Computed values

[r2SCAN+U+rVV10] Ti(OH)4 (space group Fdd2), (100) surface: surface energy = 0.5 J/m2
[r2SCAN] NiIr2O6 (space group P321), (02-21) surface: surface energy = 1.8 J/m2
[r2SCAN] AlGaHf2(001) (space group #109): surface energy = 1.8 J/m2
[r2SCAN+rVV10] BiSc3Si3Zr(010) (space group #63): surface energy = 0.3 J/m2
[r2SCAN] B8Ba23O24Sb8Zn(11-20) (space group #156): surface energy = 0.9 J/m2
[r2SCAN] NiPd3(0001) (space group #164): surface energy = 1.3 J/m2
[r2SCAN+rVV10] NbPt5Si2 (space group P4/mcc), (101) surface: surface energy = 1.7 J/m2
[r2SCAN] ZnAl2SiN4 (space group Pmc21), (102) surface: surface energy = 2.9 J/m2
[r2SCAN] Ca3Ge5Y2(010) (space group #63): surface energy = 0.5 J/m2
[r2SCAN] NaO3Ti2(01-11) (space group #164): surface energy = 1.1 J/m2
[r2SCAN] O10RuSn2Sr4(100) (space group #14): surface energy = 0.8 J/m2
[r2SCAN] Re25Cd4 (space group I-43m), (211) surface: surface energy = 3.0 J/m2
[r2SCAN+rVV10] AsNiSe(100) (space group #31), spin-paired calculation: surface energy = 0.9 J/m2
[r2SCAN+rVV10] In14Se24Te6Zn9(001) (space group #5): surface energy = 0.7 J/m2
[r2SCAN] B4C2LaTh(001) (space group #55): surface energy = 1.6 J/m2
[r2SCAN] AgCu2O4V(11-1) (space group #15) (remark: may be polar): surface energy = 0.4 J/m2
[r2SCAN] CdNSc2Y(001) (space group #123): surface energy = 1.3 J/m2
[PBEsol] CeCu2LaNi(010) (space group #63): surface energy = 1.0 J/m2
[r2SCAN+rVV10] AsGaPt8(111) (space group #83): surface energy = 1.5 J/m2
[r2SCAN+rVV10] Au5CuLi11NaSn6(0001) (space group #156): surface energy = 0.5 J/m2
[r2SCAN] Sr6ZrO8 (space group Fm-3m), (111) surface: surface energy = 1.2 J/m2
[r2SCAN] CuGaSe3Zn(51-2) (space group #8): surface energy = 0.4 J/m2
[r2SCAN+rVV10] BPd6(13-3) (space group #15): surface energy = 2.0 J/m2
[r2SCAN] Al2Ca4GaO10Sc(11-4) (space group #14): surface energy = 1.4 J/m2